ZrPtS4 (space group P2/m), -4.5% biaxial strain in the (100) plane; PBE+D3(BJ); longest distance from Pt to its first shell of neighbours 2.442 Å; strain normal to the (100) plane 3.591 %
CoPt3Ni4Si8 (space group Cm), -1% uniaxial strain along [001]; DFT (PBEsol); longest distance from Pt to its first shell of neighbours 2.859 Å; mean transverse strain 0.327 %
PtCuAl4 (space group Cmmm); DFT (r2SCAN); longest distance from Pt to its first shell of neighbours 2.855 Å
FeCoPt (space group Imm2); DFT (PBEsol); longest distance from Pt to its first shell of neighbours 2.632 Å
Pt10Tl2AsP (space group Pmmm), -2.4% uniaxial strain along [100]; DFT (PBEsol); longest distance from Pt to its first shell of neighbours 2.978 Å; mean transverse strain 1.060 %
PtPdSi2 (space group Pmn21), -1% uniaxial strain along [100]; DFT (PBEsol); longest distance from Pt to its first shell of neighbours 2.889 Å; mean transverse strain 0.402 %
PtNi3Si4 (space group Pm), -3% uniaxial strain along [010]; DFT (PBE); longest distance from Pt to its first shell of neighbours 2.800 Å; mean transverse strain 1.245 %
Pt3Cu (space group Pmmm), -1.2% uniaxial strain along [001]; DFT (PBE); longest distance from Pt to its first shell of neighbours 2.774 Å
Pt3NiGe2Si2 (space group Pm), -3% biaxial strain in the (001) plane; DFT (PBEsol); longest distance from Pt to its first shell of neighbours 2.950 Å; strain normal to the (001) plane 3.362 %
IrPtSi2 (space group Pmn2_1); DFT (PBEsol); longest distance from Pt to its first shell of neighbours 2.981 Å
K2PtSeS (space group Pmmm), -0.8% biaxial strain in the (001) plane; DFT (LDA); longest distance from Pt to its first shell of neighbours 2.436 Å; strain normal to the (001) plane 0.509 %
PtNi3GeSi3 (space group Pm), at 3 GPa; DFT (PBEsol); longest distance from Pt to its first shell of neighbours 2.782 Å; change in volume -1.619 %
Pt4SiGe3 (space group Pm), +2% biaxial strain in the (100) plane; DFT (r2SCAN); longest distance from Pt to its first shell of neighbours 3.144 Å; strain normal to the (100) plane -2.074 %
Pt3PdSi4 (space group Pm), +2.25% biaxial strain in the (010) plane; DFT (LDA); longest distance from Pt to its first shell of neighbours 2.931 Å; strain normal to the (010) plane -2.833 %
PtPdCo2Si4 (space group Pm), -1% uniaxial strain along [010]; DFT (PBE); longest distance from Pt to its first shell of neighbours 2.930 Å; mean transverse strain 0.376 %
Pt3Ta2Se8 (space group Pbam); DFT (PBEsol); longest distance from Pt to its first shell of neighbours 2.887 Å
Pt4Zn3Ga3 (space group P2/m), +0.8% biaxial strain in the (001) plane; DFT (PBE); longest distance from Pt to its first shell of neighbours 3.048 Å; strain normal to the (001) plane -0.895 %
PtNiAl2 (space group Pmn2_1), -2% biaxial strain in the (100) plane; DFT (PBEsol); longest distance from Pt to its first shell of neighbours 2.712 Å; strain normal to the (100) plane 1.685 %
MnFePtNi (space group Pmmm), +1.6% biaxial strain in the (010) plane; DFT (PBE); longest distance from Pt to its first shell of neighbours 2.681 Å; strain normal to the (010) plane -2.273 %
FePd2Pt (space group Pmmm), -1.6% uniaxial strain along [010]; DFT (PBEsol); longest distance from Pt to its first shell of neighbours 2.747 Å; mean transverse strain 0.649 %
HfPtS4 (space group P2/m), +1% uniaxial strain along [100]; PBE+D3(BJ); longest distance from Pt to its first shell of neighbours 2.439 Å; mean transverse strain -0.114 %
Fe7Pt8Ni (space group Cmmm), -3% biaxial strain in the (001) plane; DFT (PBEsol); longest distance from Pt to its first shell of neighbours 2.749 Å; strain normal to the (001) plane 2.467 %
Fe2Co2PtNi3 (space group Pmm2), -2.4% uniaxial strain along [100]; DFT (PBE); longest distance from Pt to its first shell of neighbours 2.632 Å; mean transverse strain 0.954 %
Mn2Fe3Pt4Ni3 (space group Amm2), +3% uniaxial strain along [001]; DFT (PBE); longest distance from Pt to its first shell of neighbours 2.775 Å; mean transverse strain -0.966 %